Calculated properties

Crystal, Space group, System, Theory, Remark, Computed widest DOS gap near the Fermi level EF [eV], Computed energy gap between occupied and unoccupied states [eV], measured
cristobalite-type GeO₂, #92, "Sn atom occupying a Ge lattice site, 1 in every 8 substituted", DD-PBE0, -, 6.980, 6.980, "undoped GeO2 (rutile, P42/mnm): optical gap = 5.35 eV (direct-allowed transition)"
Ga₆SbAs₅, #157, "Cd atom occupying a Ga lattice site (site 2 of 3), 1 in every 18 substituted", r²SCAN, -, 0.556, 0.000, -
Zr3GeO8, I-42m, "Sn substituting for Zr (8-fold site), 1 in 12", HSE, -, 4.981, 4.981, -
ScYLa₂O₆, #146, -, HSE12, -, 5.867, 5.867, -
ordered Sc₀.₅Al₀.₅N, #25, "neutral Al vacancy (site 1 of 3), 48-site supercell", HSE, -, 1.907, 0.000, -
SnCd₆O₈, #225, "neutral H interstitial defect, 30-site supercell", r²SCAN, -, 0.439, 0.000, -
Cu₃As₂O₈, #2, -, vdW-DF2, "not the ground state; doubtful: the moment doesn't fit the electron count, so bands are partly filled on this k-mesh", 0.988, 0.000, -
Zn₃Hg₂CdTe₆, #8, "neutral Zn vacancy (site 1 of 3), 36-site supercell", HSE, -, 1.218, 0.000, -